amorphous SiO2 film surface with an areal OH density of 4.1/nm², reaction O-H* + Ru(cymene)(chd) → O-Ru(cymene)(chd·H)* (Ru(cymene)(chd) = (1,3-cyclohexadiene)(p-cymene)ruthenium) at a full inhibitor layer of (dimethylamino)trimethylsilane (bound by SiMe3(NMe2) + H* → SiC3H9* + C2H7N; 2.8 per nm²), 1.45 nm² cell, gas at 10 Pa by transition-state theory on rev-vdW-DF2//r2SCAN+rVV10 (remark: not checked against measurements; a spectator ligand has slipped on or left its metal; one patch of a glass that a learned potential made; the slab has a lower form; with estimated vibrations) -> Arrhenius E_a of the reaction from the adsorbed state at 250 °C 3.12 eV, log k (base 10, k in s⁻¹) for the surface reaction from the adsorbed state at 250 °C -18.1, log10 of the back-reaction rate constant in s⁻¹ at 250 °C 5.2, log10(r_fwd / s⁻¹) per site at 250 °C, reverse reaction neglected -28.4
a-Si3N4 slab terminated by NH2 (4.3 nm⁻²) and NH (4.3 nm⁻²), reaction C6H5S* + H2 → PhSH + H* at a full inhibitor layer of benzenethiol (bound by PhSH + NH2* → C6H5S* + NH3; 3.4 per nm²), 1.16 nm² cell, gas at 10 Pa by transition-state theory on r2SCAN+rVV10 (remark: this method missed its lab check on layers' densities and losses; its edge-sharing tetrahedra may be unusually reactive; one patch of a glass that a learned potential made; the slab has a lower form) -> Arrhenius E_a of the reaction from the adsorbed state at 250 °C 2.16 eV, log10 A (s⁻¹), reaction from the adsorbed state, 250 °C 10.5, log k (base 10, k in s⁻¹) for the surface reaction from the adsorbed state at 250 °C -10.3, log10 of the back-reaction rate constant in s⁻¹ at 250 °C -5.0, Arrhenius activation energy for desorption of the gaseous product at 250 °C 0.64 eV, log10 of the product desorption prefactor in s⁻¹ (250 °C) 16.8
bare tungsten(110), reaction Mo(cht)(CO)3 → Mo(cht)(CO)3* (between the inhibitors; Mo(cht)(CO)3 = tricarbonyl(cycloheptatriene)molybdenum) at a full inhibitor layer of 3-hexyne (bound by hexyne → C6H9* + ½ H2; 3.4 per nm²), less one molecule per cell,, 1.48 nm² cell, gas at 10 Pa by transition-state theory on rev-vdW-DF2//r2SCAN+rVV10 (remark: not checked against measurements; from a constrained structure, not a true saddle; the top may be a constrained point on the way into the layer; with estimated vibrations) -> Arrhenius E_a of the reaction from the adsorbed state at 250 °C 0.61 eV, log k (base 10, k in s⁻¹) for the surface reaction from the adsorbed state at 250 °C 7.6, log10 of the back-reaction rate constant in s⁻¹ at 250 °C -15.2, log10 of the probability of reaction per gas-surface collision at 250 °C -6.9
amorphous Al2O3 with 7.2 OH per nm², reaction [C2H5O]* + Mo(CO)6 → [C2H5O]Mo(CO)5* + CO at a full inhibitor layer of ethanol (bound by EtOH + OH* → C2H5O* + H2O; 5.4 per nm²), less one molecule per cell,, 1.11 nm² cell, gas at 10 Pa by transition-state theory on HSE06-D3(BJ)//r2SCAN+rVV10 (remark: not checked against measurements; one patch of a glass that a learned potential made; the slab has a lower form; with estimated vibrations) -> Arrhenius E_a of the reaction from the adsorbed state at 250 °C 1.94 eV, log k (base 10, k in s⁻¹) for the surface reaction from the adsorbed state at 250 °C -5.6, log10 of the back-reaction rate constant in s⁻¹ at 250 °C 6.6, log10 of the probability of reaction per gas-surface collision at 250 °C -16.2
bare Ru(0001), reaction HfCp(NMe2)3 → C11H22HfN3* + H* (by C-H scission; HfCp(NMe2)3 = (cyclopentadienyl)tris(dimethylamido)hafnium) at a full inhibitor layer of butanal (bound by butanal → C4H7O* + ½ H2; 3.8 per nm²), less one molecule per cell,, 1.57 nm² cell, gas at 10 Pa by transition-state theory on r2SCAN+rVV10 (remark: not checked against measurements; with estimated vibrations) -> Arrhenius E_a of the reaction from the adsorbed state at 250 °C 0.22 eV, log10 A (s⁻¹), reaction from the adsorbed state, 250 °C 8.4, log k (base 10, k in s⁻¹) for the surface reaction from the adsorbed state at 250 °C 6.2, log10 of the back-reaction rate constant in s⁻¹ at 250 °C 7.3, log10 of the probability of reaction per gas-surface collision at 250 °C -4.7
amorphous HfO2 film surface with an areal OH density of 6.7/nm², reaction O-H* + Si(nPr)(OMe)3 → O-Si(nPr)(OMe)2* + MeOH (Si(nPr)(OMe)3 = trimethoxy(propyl)silane), 1.19 nm² cell, gas at 10 Pa by transition-state theory on ωB97M-V//r2SCAN+rVV10 (remark: r2SCAN+rVV10 missed its lab check on sticking probabilities; one patch of a glass that a learned potential made) -> Arrhenius E_a of the reaction from the adsorbed state at 250 °C 0.88 eV, log k (base 10, k in s⁻¹) for the surface reaction from the adsorbed state at 250 °C 2.4, log10 of the probability of reaction per gas-surface collision at 250 °C -3.3
bare copper(111), reaction HCOOH → O2CH* + H* (by O-H scission), 0.88 nm² cell, gas at 10 Pa by transition-state theory on rev-vdW-DF2//r2SCAN+rVV10 (remark: this method missed its lab check on sticking probabilities) -> Arrhenius E_a of the reaction from the adsorbed state at 250 °C 0.46 eV, log k (base 10, k in s⁻¹) for the surface reaction from the adsorbed state at 250 °C 8.5, log10 of the back-reaction rate constant in s⁻¹ at 250 °C 5.3, log10 of the probability of reaction per gas-surface collision at 250 °C -4.3